According to PBEsol+SOC, neutral V_Sc in BaScAsO5 (C2/c) (32-atom cell) has a net spin moment of the cell of 2.999 μB, a largest spin moment on one atom of 0.679 μB and a largest orbital moment on one atom, in size of 0.007 μB.
At the EAM (force field) level, the Ag3Cu2(110) surface (P4/mmm) (8.0 Å film) shows a surface energy of 1.0 J/m².
At the DFT-PBEsol level, neutral Ca_Pd in CaPdCuGa (R3m) (32-atom cell, from the pure elements) shows a formation energy of 1.4 eV.
At the MACE-MPA-0 (machine-learned potential) level, YCu2O4 (I4_1/a) shows an elastic constant C44 of 50.46 GPa, a highest zone-centre vibration of the computed cell of 560.9 cm⁻¹, a Poisson's ratio (Hill average) of 0.340, a longitudinal speed of sound in a polycrystal of 6.095 km/s, a transverse speed of sound in a polycrystal of 3.000 km/s and an elastic Debye temperature of 447.5 K.
At the DFT-PBEsol level, the MgInBr3(010) surface (Pnma) (5.9 Å film) shows an ionization energy of 6.1 eV.
According to DFT (LDA), Sr6ZnBi2 (P-62m) has a density of states within about 0.2 eV of the Fermi level of 0.585 states/eV per atom.
At the r2SCAN+rVV10 level, Ba4Sr4Cu3AgSb4 (P-43m) (remark: doubtful: it includes the strain energy of another functional's geometry) shows an energy of mixing from BaSrAgSb and BaSrCuSb in the F-43m structure of 0.410 meV/atom.
According to hybrid DFT (HSE06), Si_Ga (next to 3 As and 1 P) in In5Ga3PAs7 (Pmm2) (1 in 6) has a calculated widest gap near the Fermi level of 0.444 eV and a calculated gap between filled and empty levels of 0.000 eV.
At the PET-OMat-S (machine-learned potential) level, Sb substituting for Bi (site 2 of 3) in BaSrMg2Bi4 (I4mm) (1 in 20) shows a substitution energy of -0.4 eV.
According to PET-MAD-S 1.6 (machine-learned potential), BaMgAu2Al2 (P-3m1) has a lowest optical phonon at the zone centre (negative if imaginary) of 54.88 cm⁻¹.
According to PET-OMat-S (machine-learned potential), Ca3Co4Ga2 (C2/m) has a lowest optical phonon at the zone centre (negative if imaginary) of 72.65 cm⁻¹.
According to hybrid DFT (HSE06), neutral H_i in CsCuF3 (I4/mcm) (30-atom cell, from the pure elements) (remark: doubtful: it includes the strain energy of another functional's geometry) has a formation energy of -0.4 eV.